1T-ZrSe2
functional: r²SCAN + SOC
remark: The undoped crystal's own electrons and holes change the coefficient by 10 μV/K or more up to 10¹⁹ per cm³ at 600 K and up to 10¹⁹ at 900 K, and the second set's often at heavier doping and lower temperature too. Those values hang on the gap, and on giving electrons and holes the same relaxation time. r2SCAN usually makes a gap too narrow. HSE06 gives these bands a gap of 0.80 eV
thermoelectric power of the undoped crystal at 300 K: -4 uV/K
thermoelectric power of the undoped crystal at 600 K: -7 uV/K
thermoelectric power of the undoped crystal at 900 K: -12 uV/K